Computed values

SrAl2C2 (P-3m1), +2.4% biaxial strain in the (0001) plane, other dimensions held by WC => strain energy 15.01 meV per atom, mean in-plane stress σ∥ (positive = tensile) 6.649 GPa
rock-salt CaO (No. 225), -3% uniaxial strain along [110] by rigid-ion Morse (force field) => strain energy 5.512 meV per atom, axial stress under uniaxial loading (tensile positive) -4.326 GPa